glassy SiO2 of low density, one Xe atom, one amorphous cell, at its Si10O10 ring bottleneck, nearest atom 2.04 Å from the center in the gas-free matrix, minimum penetrant–matrix distance Xe–O 2.93 Å by r2SCAN+rVV10 (remark: the glass is a bond-switching model) => length of the hop over the barrier 9.3 Å, largest net move of an atom of the glass in the hop over the barrier 0.3 Å, barrier of that single hop from its shallower side (at coarser settings) 0.67 eV, barrier of that single hop from its deeper side (at coarser settings) 1.86 eV